| Crystal | Symmetry | Case | Theory | Remark | Result |
|---|---|---|---|---|---|
| AgIn intermetallic | P6/mmm | Pb_Ag defect, 1 out of 18 | SG4 | doubtful: it includes the strain energy of another functional's geometry | energy of substitution 1.18 eV |
| Hf2PdSi2 (hafnium palladium silicide) | C2/m | (100)-oriented surface, d_slab = 13.4 Å | PBEsol | - | E_surf 2.28 J/m2 |